Calculated properties

transition-state theory on r²SCAN+rVV10 predicts that the etch step (*CH2)(*O)2SiF + HF(g) → (*O)2SiF2 + *CH3 (HF breaking the Si-C back bond; CH2 in place of one of the site's O neighbours) on α-cristobalite SiO2(101) with 4.9 single Si-OH groups per nm² (1.63 nm² slab cell) (remark: this method missed its lab check on barriers) has a log10 of the rate of crossing the barrier in s⁻¹ (from the gas at 1 Torr, per free site, 250 °C) of -12.6, a log10 of the rate of crossing the barrier in s⁻¹ (from the gas at 1 Torr, per free site, 600 °C) of -6.5, a log10 of the rate constant of crossing the barrier in s⁻¹ (from the adsorbed state, 25 °C) of -25.1, a log10 of the rate constant of crossing the barrier in s⁻¹ (from the adsorbed state, 250 °C) of -8.9 and a log10 of the rate constant of crossing the barrier in s⁻¹ (from the adsorbed state, 600 °C) of -0.3.
transition-state theory on rev-vdW-DF2//r²SCAN+rVV10 predicts that the etch step (*Si)2(*SiH)Si(OH) + HBr(g) → (*Si)2SiBr(OH) + *SiH2 (HBr breaking the Si-Si dimer bond) on OH,H-co-terminated Si(100)-(2×1), one OH and one H per dimer, with same-side placement of every OH in the row (1.18 nm² slab cell) (remark: r2SCAN+rVV10 missed its lab check on barriers) has a log10 of the rate of crossing the barrier in s⁻¹ (from the gas at 1 Torr, per free site, 25 °C) of -5.3, a log10 of the rate of crossing the barrier in s⁻¹ (from the gas at 1 Torr, per free site, 250 °C) of -1.9, a log10 of the rate of crossing the barrier in s⁻¹ (from the gas at 1 Torr, per free site, 600 °C) of 0.0, a log10 of the rate constant of crossing the barrier in s⁻¹ (from the adsorbed state, 25 °C) of -2.6, a log10 of the rate constant of crossing the barrier in s⁻¹ (from the adsorbed state, 250 °C) of 4.1 and a log10 of the rate constant of crossing the barrier in s⁻¹ (from the adsorbed state, 600 °C) of 7.7.